Simulation summary

Q: What does HSE06 give for YTiIr2Al (space group #119)?
A: The density of states within about 0.4 eV of the Fermi level is 0.529 states/eV per atom.

Task: estimate the HSE06 result for neutral H_i in filled skutterudite LaPt4Ge12 (34-atom cell).
Answer: density of states within about 0.4 eV of the Fermi level 0.376 states/eV per atom

Q: What does r²SCAN give for Bi_Te (next to 2 Re and 1 Sn) in Re3SnS4Te4 (space group #160) (1 in 16)?
A: The density of states within about 0.4 eV of the Fermi level is 0.406 states/eV per atom.

Q: What does HSE12s give for Y5InAl2 (space group #69)?
A: The density of states within about 0.4 eV of the Fermi level is 0.740 states/eV per atom.

Task: estimate the r²SCAN result for a neutral Ar interstitial in Ba4LaSn3O12 (space group Im-3m) (40-atom cell).
Answer: density of states within about 0.4 eV of the Fermi level 0.541 states/eV per atom

Q: What does r2SCAN+SOC give for Nb15ReRh16 (space group #139)?
A: The density of states within about 0.4 eV of the Fermi level is 0.756 states/eV per atom.

Task: estimate the rVV10 result for Al_Ti in ZrTiSeTe3 (space group #6) (1 in 4).
Answer: density of states within about 0.4 eV of the Fermi level 0.402 states/eV per atom

Q: What does v2-sregTM give for a neutral Sc vacancy in Sc2CS (space group R-3m) (28-atom cell)?
A: The density of states within about 0.4 eV of the Fermi level is 0.400 states/eV per atom.

Task: estimate the HSE06 result for N_C (6-fold site) in chrome carbide (space group #63) (1 in 12) (remark: doubtful: the cells may differ in a second way, such as a distortion that only some of them made, so their differences needn't come from the stated change).
Answer: density of states within about 0.4 eV of the Fermi level 0.444 states/eV per atom

Task: estimate the r2SCAN+rVV10 result for a neutral In vacancy in In4Sn5 (space group I4/mmm) (27-atom cell).
Answer: density of states within about 0.4 eV of the Fermi level 0.451 states/eV per atom

Q: What does LDA give for TiPtSTe3 (space group P3m1)?
A: The density of states within about 0.4 eV of the Fermi level is 0.707 states/eV per atom and the largest spin moment on one atom is 0.003 μB.

Task: estimate the GGA-PBEsol result for Cd substituting for Ga in Li8Rh4AlGa3 (space group P-43m) (1 in 6).
Answer: density of states within about 0.4 eV of the Fermi level 0.330 states/eV per atom

Task: estimate the rev-vdW-DF2 result for Ag_Pd (site 1 of 3) in La2Pd4As3P (space group #115) (1 in 16).
Answer: density of states within about 0.4 eV of the Fermi level 0.347 states/eV per atom

Task: estimate the HSE06 result for Ge10Si5C (space group P1) (remark: doubtful: the average over energy may be far from the value at the Fermi level itself, and can even change the other way).
Answer: density of states within about 0.4 eV of the Fermi level 0.030 states/eV per atom

Task: estimate the HSE06 result for Lu_Ti in MoSi2-type Ti2Pd (1 in 18).
Answer: density of states within about 0.4 eV of the Fermi level 0.529 states/eV per atom

Q: What does GGA-PBEsol give for Bi substituting for Ti in TiAu2 (space group I4/mmm) (1 in 9)?
A: The density of states within about 0.4 eV of the Fermi level is 0.632 states/eV per atom, the spin polarisation near the Fermi level is 20.31 %, the net spin moment of the cell is 2.53 μB and the largest spin moment on one atom is 0.341 μB.

Q: What does HSE03 give for neutral V_Pd (next to 4 La and 8 Pd) in LaPd6Bi (space group #123) (32-atom cell)?
A: The density of states within about 0.4 eV of the Fermi level is 0.331 states/eV per atom.

Task: estimate the HISS+SOC result for SrAu3Zn2 (space group #191).
Answer: density of states within about 0.4 eV of the Fermi level 0.329 states/eV per atom

Q: What does HSE06 give for Si substituting for C (site 3 of 3) in Hf4Ti4C5 (space group R3m) (1 in 10)?
A: The density of states within about 0.4 eV of the Fermi level is 0.342 states/eV per atom.

Task: estimate the r²SCAN result for neutral Co_Pt in Fe3Co4Pt (space group #139) (32-atom cell).
Answer: density of states within about 0.4 eV of the Fermi level 0.556 states/eV per atom, spin polarisation near the Fermi level -54.16 %, net spin moment of the cell 67.34 μB and largest spin moment on one atom 3.152 μB

Task: estimate the LDA result for Fe2Pt5Ni7 (space group #123).
Answer: density of states within about 0.4 eV of the Fermi level 1.468 states/eV per atom, spin polarisation near the Fermi level -35.25 % and largest spin moment on one atom 2.709 μB

Q: What does r²SCAN give for neutral V_Mn (8-fold site) in Mn4FeGe3 (space group #162) (32-atom cell)?
A: The density of states within about 0.4 eV of the Fermi level is 0.463 states/eV per atom, the spin polarisation near the Fermi level is -24.44 %, the net spin moment of the cell is 57.79 μB and the largest spin moment on one atom is 3.596 μB.

Task: estimate the GGA-PBEsol result for neutral V_Ni in WRhPtNi (space group #119) (32-atom cell).
Answer: density of states within about 0.4 eV of the Fermi level 0.712 states/eV per atom

Task: estimate the GGA-PBEsol result for Sn2Si5C4Ge3 (space group #1).
Answer: density of states within about 0.4 eV of the Fermi level 0.173 states/eV per atom